## ZrTi [P-3m1], (10-10) surface, 5.3 Å film
DFT-PBEsol results
average nearest-neighbor distance ⟨dNN⟩: 2.713 Å
height difference between the highest and lowest nuclei in the film: 2.961 Å
minimum nearest-neighbour distance: 2.623 Å

## InTaS2(11-20) surface [No. 187], t_film = 5.0 Å
DFT-PBE results
work function: 4.03 eV

## AuBr, I substituting for Br in a sheet, 1 in 18
r²SCAN+D3(BJ)-ATM results
remark: doubtful: it includes the strain energy of another functional's geometry
substitution energy: 0.04 eV

## Heusler GaPd2Li(110) surface, t_film = 8.4 Å
DFT (LDA) results
computed band gap: 0.00 eV